DFT results

RhSn₄(101) surface (space group P4/nbm), 8.5 Å film / r2SCAN / calculated bandgap energy: 0.00 eV
MnFe4Ni (space group Amm2), (010) surface, 8.5 Å film / HSE06 / calculated bandgap energy: 0.00 eV
In4PAs3 (space group Pmn21), (110) surface, 8.3 Å film / r2SCAN+SOC / calculated bandgap energy: 0.96 eV
TaCo₂Ni, (0001) film, about 12 Å thick (on the ordered crystal's own axes), with Ir for the outermost Co / PBEsol / calculated bandgap energy: 0.00 eV
ordered Zr₀.₅Ti₀.₅Ge₀.₅Si₁.₅(100) surface (space group C2), 6.5 Å film / WC / calculated bandgap energy: 0.00 eV
LiMgCl₂Br (space group P2₁/m) / r2SCAN / calculated bandgap energy: 5.79 eV
SrAg2Al2 (space group P4/nmm) / HSE06 / calculated bandgap energy: 0.00 eV
Ti₃Cu₄Ge₂(10-10) surface (space group P-62m), 15.9 Å film / r2SCAN / calculated bandgap energy: 0.00 eV